First-principles data

zero-bias junction of FE Hf0.5Zr0.5O2(001) (Pca2_1) with Ti-terminated TiN(111) on both sides, thickness 8 cation planes, ordered alloy, rock-salt TiN strained to the film's in-plane lattice, abrupt single-domain, P relative to the cubic fluorite reference, Ta in place of the metal of the top interface's first electrode plane, P oriented toward the top interface by r²SCAN+rVV10 (remark: not checked against measurements) => out-of-plane polarization in the film's middle as a share of the bulk's 106 %
FE PbZr0.5Ti0.5O3 (tetragonal, P4mm, (001) orientation) contacted on both sides by TiN(001) electrodes shorted together, 16 cation planes thick, ending in (Zr,Ti)O2 below and PbO above, ordered alloy, rock-salt TiN strained to fit the film, abrupt single-domain model, polarized toward the top interface by r²SCAN+rVV10 (remark: not checked against measurements; the electrode is strained by up to 5.5%) => out-of-plane polarization in the film's middle as a share of the bulk's 101 %
MFM capacitor at 0 V (ferroelectric: tetragonal P4mm PbTiO3 (001), both electrodes: Au (001)), 16 cation planes thick, ending in TiO2 below and PbO above, fcc Au strained to fit the film, abrupt single-domain model, polarized toward the top interface by r²SCAN+rVV10 (remark: not checked against measurements; the electrode is strained by up to 5.7%) => out-of-plane polarization in the film's middle as a share of the bulk's 84 %